{"formula": "Sc2Cr2CSi2", "sg": "C2/m, No. 12", "case": "Si_C[0], 28-atom cell, from the pure elements", "xc": "DFT (r2SCAN)", "defect formation energy [eV]": 2.61}
{"formula": "MgAl2O4", "sg": "Cmcm, No. 63", "case": "P_Mg, 10% P", "xc": "DFT (r2SCAN)", "net spin moment of the cell [μB]": 1, "largest spin moment on one atom [μB]": 0.272}
{"formula": "Ti2CAs (11-20) surface", "sg": "R-3m, No. 166", "case": "9.5 Å film", "xc": "r²SCAN+SOC", "remark": "doubtful: it includes the strain energy of another functional's geometry", "surface energy [J/m2]": 1.91}
{"formula": "Sc3ZrPd2", "sg": "P4/mmm, No. 123", "xc": "PET-OMat-S (machine-learned potential)", "lowest optical phonon at the zone centre (negative if imaginary) [cm⁻¹]": 79.59}
{"formula": "Sn2Te3", "sg": "R-3m, No. 166", "case": "Se_Te (3-fold site), 1 in 21", "xc": "hybrid DFT (HSE06)", "remark": "doubtful: it includes the strain energy of another functional's geometry", "substitution energy [eV]": -0.19}
{"formula": "Y2PdAg", "sg": "P4/mmm", "case": "(110) surface, 14.9 Å film", "xc": "r²SCAN+rVV10", "work function [eV]": 3.31}
{"formula": "GaAl3N3Sb", "sg": "P3m1, No. 156", "xc": "DFT (PBEsol)", "density of states within about 0.2 eV of the Fermi level [states/eV per atom]": 0.141}
{"formula": "Co2NiCu", "sg": "R3m", "xc": "DFT (PBEsol)", "elastic constant C12 [GPa]": 148.3, "elastic constant C13 [GPa]": 116.2, "elastic constant C33 [GPa]": 403.8, "elastic constant C44 [GPa]": 80.26, "largest spin moment on one atom [μB]": 1.660, "Poisson's ratio (Hill average)": 0.300}